* NbAuGaAl (Pmmm): r2SCAN Au–Al nearest-neighbor distance 2.77 Å, Nb–Ga nearest-neighbor distance 2.77 Å
* La$_{4}$Pd$_{3}$Zn (Pmm2, No. 25): r2SCAN dip position in the reflection spectrum 400 nm, R at the reflectance dip 41 %
* LaMgIrIn$_{3}$ (Pmma, No. 51): r2SCAN 5s orbital population per In atom (occupied states) 1.1, E$_{F}$-referenced center of mass of the occupied In 5s partial DOS -5.71 eV, 5p orbital population per In atom (occupied states) 2.3, E$_{F}$-referenced center of mass of the occupied In 5p partial DOS -2.68 eV
* Mg4Te3S (Pmn21): r2SCAN+rVV10 average electron effective mass 0.23 m_0
* Na2LiIBr6 (P1, #1): r2SCAN+rVV10 shifted to the HSE06 gap theoretical absorption threshold measured from the band-gap energy 0.16 eV, direct absorption edge (α = 10 μm⁻¹) 2.66 eV, absorption coefficient at 589 nm from direct transitions 0.00 per μm, maximum theoretical PV efficiency for a 0.5-micrometer-thick absorber (direct absorption only) 11.4 %
* Ru$_{3}$Se$_{8}$ (R-3, No. 148): r2SCAN 4d orbital population per Ru atom (occupied states) 7.1, E$_{F}$-referenced center of mass of the occupied Ru 4d partial DOS -2.21 eV, 4p orbital population per Se atom (occupied states) 4.1, E$_{F}$-referenced center of mass of the occupied Se 4p partial DOS -3.82 eV
* NiSnBi (R-3m, No. 166): r2SCAN+rVV10 plasma frequency 4.94 eV, root-mean-square Fermi velocity 8.12 ×10⁵ m/s, ρ$_{0}$ × λ 16.9 ×10⁻¹⁶ Ω m², minimum unscreened plasma frequency 4.50 eV, largest principal value of ω$_{p}$ 5.15 eV, resistivity × MFP along the best axis 14.8 ×10⁻¹⁶ Ω m²
* C2H6Cd3I6N2O2 (Pnnm): r2SCAN r2SCAN-calculated gap in the absence of spin-orbit effects 2.80 eV
* In$_{3}$AlF$_{6}$ (Fmmm, No. 69): r2SCAN E$_{hull}$ 110 meV/atom, E$_{coh}$ 4.17 eV atom⁻¹, density 4.72 g/cm^3
* Zr$_{4}$Rh$_{7}$Ga$_{6}$ (Im-3m, No. 229): r2SCAN orbital-resolved DOS at E$_{F}$ for Zr 4d (eV⁻¹ per Zr atom) 1.20, orbital-resolved DOS at E$_{F}$ for Rh 4d (eV⁻¹ per Rh atom) 0.76, orbital-resolved DOS at E$_{F}$ for Ga 4s (eV⁻¹ per Ga atom) 0.031, orbital-resolved DOS at E$_{F}$ for Ga 4p (eV⁻¹ per Ga atom) 0.49
* CsRb$_{2}$LaBr$_{6}$ (P2$_{1}$/c, No. 14): r2SCAN+rVV10 shifted to the HSE06 gap n(0) 1.67, ion-clamped dielectric constant 2.78, real part of the complex refractive index at 589 nm 1.69, optical anisotropy Δn in the long-wavelength limit 0.011, birefringence at 589 nm 0.011, Abbe coefficient 37
* CdCrF$_{6}$ (R-3, No. 148): r2SCAN+U average Bader charge of Cd 1.58 e, average Bader charge of Cr 2.35 e, average Bader charge of F -0.66 e